Calculated properties

surface reaction SiH4_ads → SiH3_ads + H_ads on tetragonal MoSi2(110) terminated by both Mo and Si atoms | rev-vdW-DF2 | Si-H bond length in the transition state (breaking bond): 2.40 Å | transition-state imaginary-mode wavenumber with immobile slab atoms, sign dropped: 94 cm⁻¹ | net Bader charge of the adsorbate at the transition state: -0.46 e | ZPE correction to E_a,fwd: -0.02 eV
elementary step SiHF3* → SiF3* + H* at the Ni/Si-terminated (111) surface of NiSi | rev-vdW-DF2 | Si-H bond length in the transition state (breaking bond): 1.56 Å | transition-state imaginary-mode wavenumber with immobile slab atoms, sign dropped: 73 cm⁻¹ | net Bader charge of the adsorbate at the transition state: -0.09 e | ZPE correction to E_a,fwd: -0.03 eV
dissociation of SiH2N(C(CH3)(NCH3))(CH3)* into SiHN(C(CH3)(NCH3))(CH3)* and H* on Si-terminated CoSi2(111) | rev-vdW-DF2 | Si-H bond length in the transition state (breaking bond): 1.87 Å | transition-state imaginary-mode wavenumber with immobile slab atoms, sign dropped: 35 cm⁻¹ | net Bader charge of the adsorbate at the transition state: -0.42 e | ZPE correction to E_a,fwd: -0.03 eV
the reaction SiH2N(CH3)2* → SiHN(CH3)2* + H* on Si/Ti-terminated C54-TiSi2(131) (axes a < b < c) | rev-vdW-DF2 | Si-H bond length in the transition state (breaking bond): 3.18 Å | transition-state imaginary-mode wavenumber with immobile slab atoms, sign dropped: 201 cm⁻¹ | net Bader charge of the adsorbate at the transition state: -0.67 e | ZPE correction to E_a,fwd: -0.10 eV